Simulation summary

At the r²SCAN level, Hf6CN3 [Pm] shows a theoretical band gap of 0.0 eV.
At the DD-r²SCANH level, Al3Si9O3N13 [P6_3/m, #176] shows a theoretical band gap of 6.1 eV.
At the r²SCANh level, Tl2BaO4 [I4/m, #87] shows a theoretical band gap of 1.7 eV.
According to HSE06, ZnGaNbW2O8 [Cmc2_1, #36] has a theoretical band gap of 2.4 eV.
According to TASK, ScIn5Se3S6 [P6_3cm, #185] has a theoretical band gap of 1.6 eV.
According to r²SCAN, Li2InO [P-3m1, #164] has a theoretical band gap of 0.0 eV.
According to HSE06, PSe [P2_1/c, #14] has a theoretical band gap of 2.9 eV.
In the lab, Ga0.25Al0.75As (alloy, F-43m) shows a band gap of 2.0 eV (300 K, indirect, Schottky barrier photoresponse). According to HSE06, GaAl3As4 [P-43m] has a theoretical band gap of 1.9 eV.
At the HSE06 level, ScSi3C3 [C2/m, #12] shows a theoretical band gap of 0.0 eV.
At the r²SCAN level, LiAgGe2Cl6 [Pa-3, #205] shows a theoretical band gap of 3.5 eV.
At the HSE06 level, Li3O2 [P6_3/mmc, #194] shows a theoretical band gap of 2.5 eV.
According to HSE06, WOs2Zn [Fm-3m, #225] has a theoretical band gap of 0.0 eV.
At the HSE06 level, Zr3TiNb4O12N4 [Cm, #8] shows a theoretical band gap of 2.5 eV.
According to HSE06, bismuth ferrite (BiFeO3) [Cc, #9] has a theoretical band gap of 3.4 eV.
According to HSE06 with spin-orbit coupling, YAl3(BO3)3(OH)3 [R3, #146] has a theoretical band gap of 7.8 eV.
According to HSE06, Sn2B3N3F4 [P1, #1] has a theoretical band gap of 4.7 eV.
At the HSE06 level, La3ZnTiS7 [P6_3, #173] shows a theoretical band gap of 1.8 eV.
At the HSE06 level, CdAl4As4S [R3m, #160] shows a theoretical band gap of 2.3 eV.
At the HSE06 level, BaWNF5 [Pna2_1, #33] shows a theoretical band gap of 5.2 eV.
At the HSE06 level, B7O6N3 [Cm, #8] shows a theoretical band gap of 5.3 eV.
At the r²SCAN+rVV10 level, Sb3AsSe5S [P3m1] shows a theoretical band gap of 0.3 eV.
At the r²SCAN level, GdNiO3 [Pnma] shows a theoretical band gap of 0.0 eV.
According to r²SCAN, Cu3VSe4 [P-43m] has a theoretical band gap of 1.0 eV.
At the DD-RSH-CAM with spin-orbit coupling level, Cu2InAlSe4 [I-4, #82] shows a theoretical band gap of 1.9 eV.
According to HSE06, DyWN3 [Pna2_1, #33] (remark: 4f levels left out) has a theoretical band gap of 2.1 eV.
At the HSE06 level, NaSbO2 [Pca21] shows a theoretical band gap of 4.0 eV.
According to DD-r²SCANH with spin-orbit coupling, CdIn2GeN4 [Cmc2_1, #36] has a theoretical band gap of 1.1 eV.
At the HSE06 level, Sn2OF2 [C2/m, #12] shows a theoretical band gap of 3.5 eV.
At the HSE06 level, Ge5Si11 [P1, #1] shows a theoretical band gap of 1.1 eV.
At the HSE06 level, AgGa3Te5 [R3] shows a theoretical band gap of 1.6 eV.
At the HSE06 level, neodymium aluminate perovskite [R-3c, #167] (remark: 4f levels left out) shows a theoretical band gap of 5.7 eV.
At the r²SCAN level, Tb12CuAl4 [Im-3m] (remark: 4f levels left out) shows a theoretical band gap of 0.0 eV.